First-principles data

1. cleavage of the Si–N bond of the silicon nitride cluster model Si(NH₂)₃-N(SiH₃)₂ by HF in aqueous solution, 3 further explicit waters, etchant at 1 mol/L, associative path: LC-ωPBE-D3(BJ)/SMD//B3LYP-D4 (remark: this method missed its lab check; probably overstates the barrier, as another protonated group would leave first; ωB97M-V's Si-N barriers are far below those from measured etch rates) activation free energy at 25 °C (largest rise from the reactants or any earlier minimum, on or off the pathway) 75.3 kJ/mol, log10 of the pseudo-first-order Eyring rate constant per bond in s⁻¹ at 25 °C and 1 mol/L etchant -0.4
2. clean GaN(11-20), reaction AlCl3(g) → AlCl2* + Cl* (dissociative adsorption; AlCl2 goes to the N atom and Cl to the Ga atom) at two bonded surface atoms (bare Ga and bare N), 1.14 nm² cell: r2SCAN+rVV10 length of the newly formed Al–N bond in the product 2.00 angstrom, length of the newly formed Cl–Ga bond in the product 2.16 angstrom
3. clean monoclinic ZrO₂(-111) slab, C atom (bonded to H and 2 C) of intact adsorbed hexafluoroacetylacetone (enol), coverage 0.75 per nm²: HSE06 ΔSCF on r2SCAN+rVV10 geometries (remark: its lab check passed, but had no case like this; at best metastable, as a reacted form is lower) C 1s core-level binding energy (CLBE, from the surface's pre-adsorption vacuum level, aligned to one measured peak) 289.54 eV
4. a-MgSiO₃, reaction Si-O + NH3 → Si-NH2 + H-O of one molecule with one Si-O bond, mean over 3 typical bonds: rev-vdW-DF2 on r2SCAN+rVV10 geometries (remark: barely checked against measurements; a learned potential made the glass; probably about 0.2 eV too low, to judge by coupled cluster on molecules; the search is unsure in glasses with a metal; at some sites the attacked bond doesn't fully break; includes the molecule's move from another atom, where it may react more easily) reaction barrier measured from the molecule's most stable state beside the bond 2.23 eV